First-principles data

r2SCAN predicts that PdMo$_{4}$Ta$_{5}$ in P4/mmm has a reflectance (λ = 450 nm) of 51 %, a reflectance (λ = 550 nm) of 56 %, a reflectance (λ = 633 nm) of 60 % and a reflectance (λ = 650 nm) of 60 %.

r2SCAN gives Al$_{5}$Co in I4/mcm a reflectance (λ = 450 nm) of 61 %, a reflectance (λ = 550 nm) of 56 %, a reflectance (λ = 633 nm) of 58 % and a reflectance (λ = 650 nm) of 59 %.

r2SCAN predicts that Ir$_{2}$Sc$_{7}$Se$_{2}$ in Imm2 has a reflectance (λ = 450 nm) of 34 %, a reflectance (λ = 550 nm) of 38 %, a reflectance (λ = 633 nm) of 45 % and a reflectance (λ = 650 nm) of 46 %.

r2SCAN gives AlPdNb$_{2}$ in P4/mmm a reflectance (λ = 450 nm) of 59 %, a reflectance (λ = 550 nm) of 54 %, a reflectance (λ = 633 nm) of 63 % and a reflectance (λ = 650 nm) of 63 %.